{"compound": "amorphous InGaZnO4 (cooled at 270 K/ps)", "system": "O atom (neighbours Zn at 1.84 Å (which has 3 O), In at 2.09 Å (6 O), In at 2.11 Å (6 O); 3.0 Å from the defect) at an O vacancy (charge 0; the missing O was bonded to 1 In, 1 Ga and 2 Zn; nearest metals Ga at 1.7 Å, In at 1.8 Å, Zn at 2.5 Å, Zn at 2.6 Å and Ga at 3.4 Å)", "method": "r²SCAN", "remark": "such values missed their lab check; a learned potential made the glass", "¹⁷O quadrupolar coupling constant C_Q [MHz]": 4.02, "electric field gradient asymmetry parameter": 0.39}